cubic CsSnCl₃ (Pm3̄m, no. 221)
functional: r²SCAN+rVV10
mean Bader charge (Cs): 0.90 e
mean Bader charge (Sn): 1.33 e
mean Bader charge (Cl): -0.74 e